Simulation summary

| crystal | system | theory | remark | IR intensity per cell with the field normal to the surface [km/mol] |
|---|---|---|---|---|
| amorphous InGaZnO$_{4}$ with a surface OH density of 6.9 nm⁻² | band of the O-H stretch of hydrogen-bonded OH bonded to Sn (one mode per cell) at the reacting site after the step O-SnMe3* + H2O → O-SnMe2(OH)* + CH4 (earlier: SnMe4 binds at O-H and loses Me as CH4), slab model with a cell area of 1.2 nm² | DFT-PBEsol | not checked against measurements; one small patch, and a learned potential made the glass; another conformer than in r2SCAN+rVV10; the product may have lower forms | 19 |